Computed values

With ωB97X-D3(BJ), we obtain for the gas-phase addition MoO2(acac)2 + N2H4 -> MoO(NH2NH)(acac)2(OH), where acac is acetylacetonate (acac: acetylacetonate) a H–N distance in the product (broken bond) of 4.20 Å, a MBO of the broken H–N bond in the product of 0.00, a product Mo-N bond length (bond formed by the reaction) of 2.04 Å, a Mayer bond order of the new Mo-N bond in the product of 1.70, a product H-O bond length (bond formed by the reaction) of 0.97 Å and a Mayer bond order of the new H-O bond in the product of 0.94.
Calculations on a Ge atom (bonded to 5 O at 1.78 to 1.88 Å; 1.9 Å from the defect's centre; 5.0 Å into the amorphous GeO2 from the interface) at an O dangling bond (backed by one Ge) (charge -1; 4.4 Å into the amorphous GeO2 from the interface) in a stack of GeO2 on Ge(001) (model 2) with HSE06 ΔSCF (remark: atoms' shifts narrowly missed their lab check; one small model of the interface) yield a Ge 2p core-level shift relative to the same atom in the defect-free structure of -1.21 eV.
Calculations on a carbon-for-lanthanum substitution (C(La)) in hexagonal lanthanum oxide (net spin 0 μB at charge +1 and 1 μB at charge 0) with HISS (remark: one charge is never the lowest (negative U); the host also self-traps holes; such values missed their lab check) yield a photon energy of vertical emission on hole capture at charge 0, if radiative of 4.21 eV.
Calculations on Al on Si's site next to a vacancy of O in ZrSiO4 [I41/amd] (in its lowest form at each charge) with HSE06 hybrid DFT (remark: the supercell may bias an open shell's anisotropy; not checked against measurements) yield a biaxial strain coefficient of the formation energy, (001) plane, tensile strain positive, charge state q = 0 of 5 meV/%, a strain sensitivity of the defect formation energy under [100] uniaxial tensile stress, signed minimum over orientations (q = 0) of -5 meV/% and a rate of change of the formation energy with uniaxial-stress tensile strain along [100], q = 0, highest value over orientations of 10 meV/%.
Calculations on the NH3-promoted aqueous-phase hydrolysis of the Si-Ge linkage in the SiH2(OH)-GeH3 cluster representing SiGe (3 further explicit waters, etchant at 1 mol/L, associative path) with LC-ωPBE-D3(BJ)/SMD//B3LYP-D4 (remark: this method missed its lab check; ωB97M-V's barriers for Ge and SiGe are far above those from measured etch rates) yield a Gibbs energy of activation at 25 °C taken as the largest increase from the reactants or any preceding minimum of 59.1 kJ mol⁻¹ and a per-bond log10 TST rate (rate in s⁻¹) for 1 M etchant at T = 25 °C of 2.4.
Calculations on a Ti monomer on Ag(100) with transition-state theory on RPBE with r2SCAN+rVV10's prefactor (remark: the same calculation in r2SCAN+rVV10 missed its lab check on barriers) yield a jump rate per path along the easiest diffusion direction at 25 °C of 560 s⁻¹, a jump rate per path along the easiest diffusion direction at 100 °C of 55000 s⁻¹, a jump rate per path along the easiest diffusion direction at 250 °C of 1e+07 s⁻¹ and a jump rate per path along the easiest diffusion direction at 400 °C of 1.9e+08 s⁻¹.
Calculations on antisite disorder in AlOs [Pm-3m] (long-range order parameter 0.75, where 1 is ordered and 0 random, begun with parallel moments) with DFT (PBEsol) (remark: relaxed without spin) yield an atomic RMSD from ideal lattice sites of 0.13 Å and an ε₁,max over all cells, relative to the perfect crystal at equal volume, ±2 points of 0.7 %.
Calculations on the complex formed by a sulfur-for-nitrogen substitution and a titanium-for-aluminum substitution (S(N)–Ti(Al)) in wurtzite aluminum nitride (charge 0, spin 1, about C3v symmetry, nucleus: Al with 4 N at 1.86 to 1.94 Å, 2.72 Å from the atom with the most spin, mean of 3 alike) with PBEsol on HSE06 geometries (remark: the isotropic part lacks core polarization) yield a ²⁷Al isotropic hyperfine coupling constant of 5.25 MHz and a ²⁷Al anisotropic hyperfine constant b (A∥ = a + 2b) of 0.71 MHz.